Task: estimate the HSE06-D3(BJ)//r²SCAN+rVV10 result for the ligand transfer F* + SiBr4 → Br* + SiFBr3, which hands Br to a top Li atom (originally bonded to 5 F) on LiF(100) (1.18 nm² cell) (remark: not checked against measurements).
Answer: ΔE_ads before reaction (negative if bound) -0.79 eV, overall reaction energy, separated reactants to separated products -0.34 eV, reaction energy with products still adsorbed, relative to the separated reactants -1.11 eV and desorption energy of the volatile product 0.77 eV

Task: estimate the RPBE//r²SCAN+rVV10 result for the reaction Al(CH3)3(g) → Al(CH3)2* + CH3* (dissociative adsorption) at two atoms of one trimer (bare As and bare As) on bare InAs(111)B surface in its (2×2) phase (1.92 nm² cell) (remark: not checked against measurements).
Answer: adsorption energy of the reactant before it reacts (negative values mean binding) 0.17 eV and energy of the product at the best site found, relative to the separated reactants 0.04 eV

Q: What does HSE06-D3(BJ)//r²SCAN+rVV10 give for the reaction O-Sn(NMe2)3* + H2S → O-Sn(NMe2)2(SH)* + HNMe2 (co-reactant's ligand exchange; following O-H* + Sn(NMe2)4 → O-Sn(NMe2)3* + HNMe2; the grafted Sn is bonded to one O of the surface) on α-cristobalite SiO2(101) with 4.9 single silanols per nm² (1.63 nm² cell) (remark: not checked against measurements)?
A: The ΔE_ads of the pre-reaction complex (negative when bound) is -0.57 eV, the overall reaction energy ΔE (isolated reactants → isolated products) is -0.72 eV, the relative energy of the adsorbed product state before desorption (separated reactants = 0) is -0.74 eV and the E_des of the gas-phase product is 0.02 eV.

Task: estimate the r²SCAN+rVV10 result for the etch step *GaCl2 + HCl(g) → *GaCl2-Cl + H (on 1 N), where Cl is shared with Ga and Ga (HCl splitting its H-Cl bond) on GaN(0001) with three Cl for every four top Ga atoms (1.05 nm² cell) (remark: not checked against measurements; the polar slab has an unscreened field).
Answer: ΔE_ads before reaction (negative if bound) -0.20 eV and ΔE from the separated reactants to the product 0.78 eV

Task: estimate the ωB97M-V//r²SCAN+rVV10 result for the reaction N-H* + MnCp2 → N-Mn(C5H5)* + CpH (first ligand exchange) on β-Si3N4(0001) surface with 6.0 NH2/nm² and 6.0 NH/nm² (1.50 nm² cell) (remark: not checked against measurements; a bond of the adsorbed molecule has already changed).
Answer: adsorption energy of the reactant before it reacts (negative values mean binding) -0.87 eV

Q: What does RPBE//r²SCAN+rVV10 give for the reaction S-H* + Ti(NMe2)4 → S-Ti(NMe2)3* + HNMe2 (first ligand exchange) on zinc-blende ZnS(110), one H2S per top Zn site, one third split into SH and H (1.22 nm² cell) (remark: not checked against measurements; the reference surface relaxed to a lower form)?
A: The adsorption energy of the reactant before it reacts (negative values mean binding) is 1.02 eV, the reaction energy ΔE, separated reactants → separated products is -0.27 eV, the energy change from separated reactants to products still adsorbed on the surface is 0.07 eV and the desorption energy of the gas-phase product is -0.34 eV.

Task: estimate the r²SCAN+rVV10 result for the reaction AsH2C(CH3)3(g) → AsHC(CH3)3* + H* (dissociative adsorption) at the two atoms of one dimer (bare As and bare As) on clean GaAs(001)-β2(2×4) (the dimer is a top one, 2.55 nm² cell) (remark: not checked against measurements; the adsorbed state is at another site).
Answer: adsorption energy of the reactant before it reacts (negative values mean binding) -1.16 eV

Q: What does RPBE//r²SCAN+rVV10 give for the etch step (*Ge)GeF3 + H2O(g) → *GeH + GeF3(OH)(g) (H2O breaking the last Ge-Ge back bond) on Ge(111) surface with each topmost Ge atom bonded to one H atom (1.25 nm² cell) (remark: not checked against measurements)?
A: The ΔE_ads prior to reaction (< 0 when bound) is 0.12 eV, the overall reaction energy (isolated reactants to isolated products) is 0.49 eV, the relative energy of the adsorbed product state (separated reactants = 0) is 0.67 eV and the desorption energy E_des of the volatile product is -0.18 eV.

Task: estimate the RPBE//r²SCAN+rVV10 result for the etch step (*Si)3Si(OH) + HCl(g) → (*Si)3SiCl + H2O(g) (HCl replacing OH) on slab of Si(111) in which every first-layer atom is bonded to one OH (1.15 nm² cell) (remark: not checked against measurements; a proton is already shared or passed in the adsorbed state).
Answer: ΔE_ads prior to reaction (< 0 when bound) -0.02 eV

Task: estimate the r²SCAN+rVV10 result for the reaction Ti(NMe2)4 → Ti(NMe2)3* + NMe2* (dissociative adsorption) on uncovered Nb(110) surface (1.23 nm² cell) (remark: not checked against measurements; its electronic state is in doubt).
Answer: adsorption energy of the reactant before it reacts (negative values mean binding) -3.04 eV

Task: estimate the HSE06-D3(BJ)//r²SCAN+rVV10 with a ωB97M-V cluster correction result for the etch step (*C)2(*CH)CH + HCl(g) → (*C)(*CH)CHCl + *CH (HCl breaking the C-C back bond) on mono-H-terminated diamond(100)-(2×1) with one H per dimer atom (1.01 nm² cell) (remark: not checked against measurements).
Answer: ΔE_ads prior to reaction (< 0 when bound) -0.13 eV and reaction energy ΔE_r (product relative to isolated reactants) 3.44 eV

Q: What does r²SCAN+rVV10 give for the reaction OH* + N2H4 → NHNH2* + H2O (surface group's replacement) on hydroxylated hexagonal-phase La2O3 (0001) (OH coverage = 10.0 nm⁻²) (1.20 nm² cell) (remark: not checked against measurements)?
A: The adsorption energy of the reactant before it reacts (negative values mean binding) is -0.87 eV, the reaction energy ΔE, separated reactants → separated products is 0.77 eV, the energy of the separated products relative to the separated reactants, at the best site found is 0.59 eV, the energy change from separated reactants to products still adsorbed on the surface is 0.18 eV and the desorption energy of the gas-phase product is 0.59 eV.

Task: estimate the r²SCAN+rVV10 result for the ligand transfer F* + Al(CH3)3 → CH3* + AlF(CH3)2, which hands CH3 to a top Hf atom (originally bonded to 6 F; already with 2 CH3 in place of as many F) on HfF4(100) (1.52 nm² cell) (remark: not checked against measurements).
Answer: ΔE_ads before reaction (negative if bound) -1.41 eV and energy of reaction from isolated reactants to desorbed products, with the surface in its most stable structure found 0.96 eV

Task: estimate the r²SCAN+rVV10 result for the ligand transfer F* + Hhfac → hfac* + HF, which hands hfac to a top Sn atom (originally bonded to 6 F) on (001) surface of SnF4 (1.65 nm² cell) (remark: not checked against measurements).
Answer: ΔE_ads before reaction (negative if bound) -0.72 eV, overall reaction energy, separated reactants to separated products -0.04 eV, reaction energy with products still adsorbed, relative to the separated reactants -0.15 eV and desorption energy of the volatile product 0.10 eV

Task: estimate the r²SCAN+rVV10 result for the reaction OH* + H2O2 → OOH* + H2O (surface group's replacement) on hydroxylated anatase TiO2(001), OH_t density = 4.7 nm⁻² (t = terminal) (1.28 nm² cell) (remark: not checked against measurements).
Answer: adsorption energy of the reactant before it reacts (negative values mean binding) -0.89 eV, reaction energy ΔE, separated reactants → separated products -0.06 eV, energy of the separated products relative to the separated reactants, at the best site found -0.35 eV, energy change from separated reactants to products still adsorbed on the surface -0.77 eV and desorption energy of the gas-phase product 0.71 eV

Q: What does ωB97M-V//r²SCAN+rVV10 give for the ligand transfer F* + BCl3 → Cl* + BFCl2, which hands Cl to a top Al atom (originally bonded to 5 F) on amorphous AlF3 (1.39 nm² cell) (remark: not checked against measurements; one site of one small amorphous model)?
A: The ΔE_ads before reaction (negative if bound) is -0.70 eV, the overall reaction energy, separated reactants to separated products is -0.32 eV, the reaction energy with products still adsorbed, relative to the separated reactants is -0.98 eV and the desorption energy of the volatile product is 0.67 eV.

Task: estimate the rev-vdW-DF2//r²SCAN+rVV10 result for the ligand transfer F* + Si(CH3)4 → CH3* + SiF(CH3)3, which hands CH3 to the added Ga atom (originally bonded to 6 F) on (01-12) GaF3 with one additional GaF3 unit (2.01 nm² cell) (remark: not checked against measurements).
Answer: ΔE_ads before reaction (negative if bound) -0.86 eV and energy of reaction from isolated reactants to desorbed products, with the surface in its most stable structure found -1.23 eV

Q: What does r²SCAN+rVV10 give for the etch step (*C)3SiH + H2O2(g) → (*C)2SiH(OH) + *C(OH) (H2O2 breaking the Si-C back bond) on 4H-SiC(0001), with one H on each top Si atom (0.98 nm² cell) (remark: not checked against measurements; on the hexagonally stacked one of this polytype's two terraces)?
A: The ΔE_ads prior to reaction (< 0 when bound) is -0.17 eV.

Q: What does r²SCAN+rVV10 give for the etch step (*Ge)2SiCl2 + Cl2(g) → (*Ge)SiCl3 + *GeCl (Cl2 breaking the Si-Ge back bond; once the site has reacted with 1 Cl2) on Si0.5Ge0.5(100)-(2×1), with one Cl on each dimer atom (at the Si that starts bonded to Cl at 2.03, Cl at 2.09, Ge at 2.37 and Ge at 2.43 Å, whose 2.43 Å bond breaks, 1.22 nm² cell) (remark: not checked against measurements; includes the strain of a crowded layer; one random arrangement of the alloy)?
A: The ΔE_ads prior to reaction (< 0 when bound) is -0.24 eV, the reaction energy ΔE_r (product relative to isolated reactants) is -2.32 eV and the product energy relative to the separated reactants at the best site found is -2.63 eV.

Task: estimate the RPBE//r²SCAN+rVV10 result for the ligand transfer F* + AlCl(CH3)2 → CH3* + AlFCl(CH3), which hands CH3 to a top Mg atom (originally bonded to 5 F) on MgF2(110) (1.58 nm² cell) (remark: not checked against measurements).
Answer: ΔE_ads before reaction (negative if bound) -0.87 eV, reaction energy with products still adsorbed, relative to the separated reactants 0.59 eV and energy of reaction from isolated reactants to desorbed products, with the surface in its most stable structure found 1.68 eV

Q: What does rev-vdW-DF2//r²SCAN+rVV10 give for the etch step SF6(g) → F (on 1 Hf) + SF5 (on 1 Hf and 1 O) (SF6 breaking its S-F bond) on adsorbate-free amorphous HfO2 (1.19 nm² cell) (remark: not checked against measurements; one patch of a glass that a learned potential made)?
A: The ΔE_ads before reaction (negative if bound) is -0.35 eV, the ΔE from the separated reactants to the product is -1.70 eV and the E(lowest product found) − E(separated reactants) for the same dissociation (product bonding may differ from the equation) is -1.99 eV.

Q: What does r²SCAN+rVV10 give for the reaction O-InMe(dmp)* + H2O → O-In(OH)(dmp)* + CH4 (co-reactant's ligand exchange; following O-H* + InMe2(dmp) → O-InMe(dmp)* + CH4; the grafted In is bonded to two OH of the surface; dmp = 3-dimethylaminopropyl) on hydroxylated rutile SnO2(110), with 4.7 terminal OH and 4.7 bridging OH per nm² (1.29 nm² cell) (remark: not checked against measurements; sensitive to the slab's thickness)?
A: The adsorption energy of the reactant before it reacts (negative values mean binding) is -0.75 eV, the reaction energy ΔE, separated reactants → separated products is -1.01 eV, the energy change from separated reactants to products still adsorbed on the surface is -1.23 eV and the desorption energy of the gas-phase product is 0.21 eV.

Task: estimate the rev-vdW-DF2//r²SCAN+rVV10 result for the ligand transfer F* + Si(CH3)3(NMe2) → NMe2* + SiF(CH3)3, which hands NMe2 to a top Al atom (originally bonded to 2 O and 2 F) on F-covered amorphous Al2O3 (7.2 F atoms/nm²) (1.11 nm² cell) (remark: not checked against measurements; one patch of a glass that a learned potential made; the surface is metastable, as it has a lower form).
Answer: ΔE_ads before reaction (negative if bound) -1.12 eV, overall reaction energy, separated reactants to separated products -0.09 eV, reaction energy with products still adsorbed, relative to the separated reactants -0.39 eV and desorption energy of the volatile product 0.29 eV

Task: estimate the r²SCAN+rVV10 result for the reaction Ga(CH3)3(g) → Ga(CH3)2* + CH3* (dissociative adsorption; Ga(CH3)2 goes to the Sb atom and CH3 to the In atom) at two bonded surface atoms (bare In and bare Sb) on clean InSb(110) surface (1.80 nm² cell) (remark: not checked against measurements).
Answer: adsorption energy of the reactant before it reacts (negative values mean binding) -0.68 eV and ΔE_rxn from the separated reactants to the product -0.91 eV

Q: What does rev-vdW-DF2//r²SCAN+rVV10 give for the ligand transfer F* + Al(CH3)3 → CH3* + AlF(CH3)2, which hands CH3 to a top Hf atom (originally bonded to 6 F) on amorphous HfOF2 (1.39 nm² cell) (remark: not checked against measurements; one site of one small amorphous model)?
A: The ΔE_ads before reaction (negative if bound) is -1.13 eV, the overall reaction energy, separated reactants to separated products is 0.24 eV, the reaction energy with products still adsorbed, relative to the separated reactants is -1.48 eV and the desorption energy of the volatile product is 1.73 eV.

Q: What does rev-vdW-DF2//r²SCAN+rVV10 give for the reaction SiH2Cl2(g) → SiH2Cl* + Cl* (dissociative adsorption; SiH2Cl goes to the N rest atom and Cl to the Al adatom) at an adatom and the nearest rest atom (bare Al and bare N) on 2×2 Al adatom structure of clean AlN(000-1) (1.00 nm² cell) (remark: not checked against measurements)?
A: The adsorption energy of the reactant before it reacts (negative values mean binding) is -1.06 eV and the ΔE_rxn from the separated reactants to the product is -4.04 eV.

Task: estimate the rev-vdW-DF2//r²SCAN+rVV10 result for the reaction WF6 → WF5* + F* (dissociative adsorption) on bare Rh(111) (0.99 nm² cell) (remark: not checked against measurements; its electronic state is in doubt; r2SCAN+rVV10's magnetism here may be an artefact).
Answer: adsorption energy of the reactant before it reacts (negative values mean binding) -0.04 eV, ΔE_rxn from the separated reactants to the product 0.20 eV and energy of the product at the best site found, relative to the separated reactants -0.06 eV

Task: estimate the ωB97M-V//r²SCAN+rVV10 result for the etch step CH2F2(g) → CH2F (on 1 O and 1 Sr) + F (on 2 Sr), with the surface's Ti-O and Sr-O parted (CH2F2 breaking its C-F bond) on adsorbate-free, SrO-terminated (001) slab of tetragonal SrTiO3 (1.21 nm² cell) (remark: not checked against measurements).
Answer: ΔE_ads before reaction (negative if bound) -0.54 eV and ΔE from the separated reactants to the product -2.33 eV